DFT results

Compound & Functional & Remark & Result \\
\hline
cubic Na$_{2}$Se (111)/cubic perovskite KMgH$_{3}$ (100) & r2SCAN+rVV10 with HSE06 band edges & this method missed its lab check & valence band step from KMgH$_{3}$ to Na$_{2}$Se 0.24 eV \\
6H SiC (0001)B/yellow TlI (010) & r2SCAN+rVV10 with HSE06 band edges & - & valence band step from TlI to SiC 0.24 eV; conduction band step from TlI to SiC 1.02 eV \\
rhombohedral GeTe (11$\bar{2}$0)/chalcopyrite MgGeAs$_{2}$ (001) & r2SCAN+rVV10 with HSE06 band edges & this method missed its lab check & valence band step from MgGeAs$_{2}$ to GeTe 0.69 eV; conduction band step from MgGeAs$_{2}$ to GeTe -0.23 eV \\
trigonal Te (10$\bar{1}$0)/tetragonal Pb$_{2}$ZrTiO$_{6}$ (110) [perovskite (100)] & r2SCAN+rVV10 with HSE06 band edges & - & valence band step from Pb$_{2}$ZrTiO$_{6}$ to Te 1.28 eV; conduction band step from Pb$_{2}$ZrTiO$_{6}$ to Te -1.47 eV \\
P21/c XeF4(10-2) on I4mm Pb2ZrTiO6(100) [perovskite (110)] & r2SCAN+rVV10 with HSE06 band edges & - & valence band step from Pb$_{2}$ZrTiO$_{6}$ to XeF$_{4}$ -1.84 eV; conduction band step from Pb$_{2}$ZrTiO$_{6}$ to XeF$_{4}$ -0.32 eV \\
tetragonal MnF$_{2}$ (110)/tetragonal InGaSb$_{2}$ (100) [zincblende (110)] & r2SCAN+rVV10 with HSE06 band edges & - & valence band step from InGaSb$_{2}$ to MnF$_{2}$ -2.49 eV; conduction band step from InGaSb$_{2}$ to MnF$_{2}$ 2.23 eV \\
ferroelectric orthorhombic HfO$_{2}$ (100)/orthorhombic CaSO$_{4}$ (010) & r2SCAN+rVV10 with HSE06 band edges & - & valence band step from CaSO$_{4}$ to HfO$_{2}$ 0.41 eV; conduction band step from CaSO$_{4}$ to HfO$_{2}$ -1.77 eV \\
half-Heusler LiAlGe (110)/trigonal SrMg$_{2}$Bi$_{2}$ (0001) & r2SCAN+rVV10 with HSE06 band edges & this method missed its lab check & valence band step from SrMg$_{2}$Bi$_{2}$ to LiAlGe -0.23 eV \\
cubic GeTe (110)/orthorhombic AgCuS (010) & r2SCAN+rVV10 with HSE06 band edges & this method missed its lab check & valence band step from AgCuS to GeTe 0.68 eV; conduction band step from AgCuS to GeTe -0.19 eV \\
chalcopyrite CuAlTe$_{2}$ (110)/cubic PbSe (110) & r2SCAN+rVV10 with HSE06 band edges & this method missed its lab check & valence band step from PbSe to CuAlTe$_{2}$ 0.00 eV; conduction band step from PbSe to CuAlTe$_{2}$ 1.96 eV \\
orthorhombic FeSe$_{2}$ (101)/tetragonal AlInAs$_{2}$ (001) [zincblende (100)] & r2SCAN+rVV10 with HSE06 band edges & - & valence band step from AlInAs$_{2}$ to FeSe$_{2}$ 0.32 eV; conduction band step from AlInAs$_{2}$ to FeSe$_{2}$ 0.47 eV \\
cubic CaS (100)/cubic C (100) & r2SCAN+rVV10 with HSE06 band edges & - & valence band step from C to CaS -1.08 eV; conduction band step from C to CaS -2.99 eV \\
ilmenite-type CaSnO$_{3}$ (0001)/tetragonal Bi$_{2}$OS$_{2}$ (001) & r2SCAN+rVV10 with HSE06 band edges & - & valence band step from Bi$_{2}$OS$_{2}$ to CaSnO$_{3}$ -0.61 eV; conduction band step from Bi$_{2}$OS$_{2}$ to CaSnO$_{3}$ 3.52 eV \\
α-Bi$_{2}$Ti$_{4}$O$_{11}$ (100)/SiO$_{2}$ (100) [I$\bar{4}$2d] & r2SCAN+rVV10 with HSE06 band edges & - & valence band step from SiO$_{2}$ to Bi$_{2}$Ti$_{4}$O$_{11}$ 3.09 eV; conduction band step from SiO$_{2}$ to Bi$_{2}$Ti$_{4}$O$_{11}$ -1.20 eV \\
tetragonal CaO$_{2}$ (001)/orthorhombic Cd$_{2}$GeAs$_{4}$ (001) & r2SCAN+rVV10 with HSE06 band edges & - & valence band step from Cd$_{2}$GeAs$_{4}$ to CaO$_{2}$ -1.82 eV; conduction band step from Cd$_{2}$GeAs$_{4}$ to CaO$_{2}$ 2.46 eV \\
hexagonal Si$_{3}$N$_{4}$ (0001)/orthorhombic Cd$_{2}$GeAs$_{4}$ (100) & r2SCAN+rVV10 with HSE06 band edges & - & valence band step from Cd$_{2}$GeAs$_{4}$ to Si$_{3}$N$_{4}$ -1.24 eV; conduction band step from Cd$_{2}$GeAs$_{4}$ to Si$_{3}$N$_{4}$ 3.81 eV \\
cubic BaO (100)/hexagonal Si$_{3}$N$_{4}$ (10$\bar{1}$0) & r2SCAN+rVV10 with HSE06 band edges & this method missed its lab check & valence band step from Si$_{3}$N$_{4}$ to BaO -0.28 eV; conduction band step from Si$_{3}$N$_{4}$ to BaO -2.84 eV \\
Pnma Cd2GeAs4(100) on P-3m1 SnSe2(0001) & r2SCAN+rVV10 with HSE06 band edges & - & valence band step from SnSe$_{2}$ to Cd$_{2}$GeAs$_{4}$ 0.71 eV; conduction band step from SnSe$_{2}$ to Cd$_{2}$GeAs$_{4}$ 0.19 eV \\
trigonal Li$_{2}$CeN$_{2}$ (0001)/rhombohedral CrGeTe$_{3}$ (0001) & r2SCAN+rVV10 with HSE06 band edges & this method missed its lab check & valence band step from CrGeTe$_{3}$ to Li$_{2}$CeN$_{2}$ -0.16 eV; conduction band step from CrGeTe$_{3}$ to Li$_{2}$CeN$_{2}$ 1.95 eV \\
Fd-3m ZnRh2O4(110) on Pbca ZnSb(010) & r2SCAN+rVV10 with HSE06 band edges & - & valence band step from ZnSb to ZnRh$_{2}$O$_{4}$ -1.34 eV; conduction band step from ZnSb to ZnRh$_{2}$O$_{4}$ 1.01 eV \\
tetragonal SrS$_{2}$ (100)/orthorhombic Cd$_{2}$GeAs$_{4}$ (100) & r2SCAN+rVV10 with HSE06 band edges & - & valence band step from Cd$_{2}$GeAs$_{4}$ to SrS$_{2}$ -0.36 eV; conduction band step from Cd$_{2}$GeAs$_{4}$ to SrS$_{2}$ 1.26 eV \\
pyrite-type PtAs$_{2}$ (100)/tetragonal CuBSe$_{2}$ (110) & r2SCAN+rVV10 with HSE06 band edges & this method missed its lab check & valence band step from CuBSe$_{2}$ to PtAs$_{2}$ 0.36 eV; conduction band step from CuBSe$_{2}$ to PtAs$_{2}$ -1.34 eV \\
tetragonal BaTiO$_{3}$ (100)/matlockite-type CaHBr (001) & r2SCAN+rVV10 with HSE06 band edges & - & valence band step from CaHBr to BaTiO$_{3}$ 0.92 eV; conduction band step from CaHBr to BaTiO$_{3}$ -0.95 eV \\
trigonal Si$_{3}$N$_{4}$ (10$\bar{1}$0)/trigonal GeO$_{2}$ (10$\bar{1}$0) & r2SCAN+rVV10 with HSE06 band edges & - & valence band step from GeO$_{2}$ to Si$_{3}$N$_{4}$ 1.98 eV; conduction band step from GeO$_{2}$ to Si$_{3}$N$_{4}$ 2.69 eV \\
tetragonal TeO$_{2}$ (110)/trigonal ZrSe$_{2}$ (0001) & r2SCAN+rVV10 with HSE06 band edges & - & valence band step from ZrSe$_{2}$ to TeO$_{2}$ -0.15 eV; conduction band step from ZrSe$_{2}$ to TeO$_{2}$ 3.13 eV \\
Fd-3m Ge(100) on P-4m2 Si3Ge(110) [diamond structure (100)], fit 2 & HSE06 & not checked against measurements & valence band step from Si$_{3}$Ge to Ge 0.52 eV; conduction band step from Si$_{3}$Ge to Ge 0.39 eV \\
tetragonal Bi$_{2}$OS$_{2}$ (001)/defect chalcopyrite ZnAl$_{2}$Se$_{4}$ (100) & r2SCAN+rVV10 with HSE06 band edges & - & valence band step from ZnAl$_{2}$Se$_{4}$ to Bi$_{2}$OS$_{2}$ 1.13 eV; conduction band step from ZnAl$_{2}$Se$_{4}$ to Bi$_{2}$OS$_{2}$ -1.44 eV \\
R3m GeTe(11-20) on Fm-3m KBr(100) & r2SCAN+rVV10 with HSE06 band edges & - & valence band step from KBr to GeTe 2.25 eV; conduction band step from KBr to GeTe -2.67 eV \\
F-43m GaN(111)A on P63/mmc WS2(0001) & r2SCAN+rVV10 with HSE06 band edges & - & valence band step from WS$_{2}$ to GaN -0.28 eV; conduction band step from WS$_{2}$ to GaN 1.23 eV \\
P-4m2 Ga2AsP(001) [zincblende (100)] on F-43m CuCl(100), fit 2 & HSE06 & not checked against measurements & valence band step from CuCl to Ga$_{2}$AsP -0.18 eV \\
orthorhombic perovskite BaTiO$_{3}$ (100)/tetragonal Sr$_{2}$ZnN$_{2}$ (001) & r2SCAN+rVV10 with HSE06 band edges & - & valence band step from Sr$_{2}$ZnN$_{2}$ to BaTiO$_{3}$ -0.88 eV; conduction band step from Sr$_{2}$ZnN$_{2}$ to BaTiO$_{3}$ 1.02 eV \\
Fm-3m PbTe(110) on P-4m2 InGaP2(112) [zincblende (110)] & r2SCAN+rVV10 with HSE06 band edges & this method missed its lab check & valence band step from InGaP$_{2}$ to PbTe 0.14 eV; conduction band step from InGaP$_{2}$ to PbTe -1.44 eV \\